DFT results

## alpha-alumina (#167), In-for-Al substitution, charge +1, spin 1/2, about C1 symmetry, nucleus: Al with 6 O at 1.82 to 2.00 Å, 1.86 Å from the atom with the most spin
DD-PBE0 on HSE06 geometries results
quadrupole coupling eQVzz/h of ²⁷Al: -2.98 MHz
net spin on the atom (in its Voronoi cell): -0.010 electrons